When Al2YLaO6 (P4/mmm) is calculated with SCAN, the CBM effective mass is 0.51 m_e. When RbCsBr2I4 (R-3m) is calculated with r2SCAN+rVV10, the CBM effective mass is 0.77 m_e. We ran r2SCAN+rVV10 on C22H24S2 (P-1) (at 2 GPa) (remark: doubtful: the result may owe much to the strain of another method's geometry) and found that its CBM effective mass is 4.20 m_e. We ran MS1 on C6H12N3OP (R3m) (at 4 GPa) and found that its CBM effective mass is 0.96 m_e. When CH4N2Se (P-421m) (ε_biax = +3% in the (001) plane) is calculated with r2SCAN+D4 (remark: doubtful: the result may have an error that comes from the set-up or the analysis), the CBM effective mass is 2.07 m_e. When TaLi3O4 (Pmn21) (at 2.5 GPa) is calculated with DFT-r2SCAN, the CBM effective mass is 1.07 m_e. We ran DFT-HSE06 on MgLi2Cl4 (Cmmm) (keeping the Li2MgBr4 lattice) and found that its CBM effective mass is 0.43 m_e. When WRb4O5 (I4) is calculated with DFT-r2SCAN, the CBM effective mass is 0.60 m_e. When AlIn5P5Sb (Pmm2) is calculated with DFT-r2SCAN, the CBM effective mass is 0.08 m_e. We ran r2SCAN+D3(BJ) on C4H4O2 (P21) and found that its CBM effective mass is 1.83 m_e. We ran GLLB-SC on Hg2NI (P63/mmc) and found that its CBM effective mass is 0.19 m_e. When Al2In2STe3 (P3m1) (ε_biax = +2% in the (0001) plane) is calculated with N12, the CBM effective mass is 0.16 m_e. We ran WC on rock-salt RbF (under uniaxial strain of +2% in the [001] direction) and found that its CBM effective mass is 0.47 m_e. When Mg4SSe2Te (Ama2) is calculated with DFT (LDA), the CBM effective mass is 0.20 m_e. We ran DFT (LDA) on InCs2Br5 (P4/mmm) and found that its CBM effective mass is 0.67 m_e. When ZrGeSi2O8 (Pm) is calculated with mTASK, the CBM effective mass is 0.82 m_e. When ScBiAu2Se4 (Amm2) is calculated with mBEEF, the CBM effective mass is 0.26 m_e. When Mg4SrO5 (C2/m) (ε_biax = +1.5% in the (001) plane) is calculated with DFT-PBEsol, the CBM effective mass is 0.33 m_e. We ran N12 on dimorphite (As4S3) (at 0.5 GPa) and found that its CBM effective mass is 1.03 m_e. We ran DFT-r2SCAN on IrSc3O6 (R-3) (remark: doubtful) and found that its CBM effective mass is 2.52 m_e. When XeF3 (P21/c) is calculated with rVV10, the CBM effective mass is 1.66 m_e. When BaAs2O6 (C2/c) is calculated with DFT-r2SCAN, the CBM effective mass is 0.50 m_e. When PtN2 (Pa-3) (+1.5% uniaxial strain along [001]) is calculated with mTASK, the CBM effective mass is 0.47 m_e. We ran DFT-HSE06 on CrRbSe2O8 (P-3) (keeping the RbCrS2O8 lattice) and found that its CBM effective mass is 2.79 m_e.